Calculations on Cd2SiTe4 (space group I-42m) with DFT-PBEsol yield a ΔHf of -0.22 eV per atom.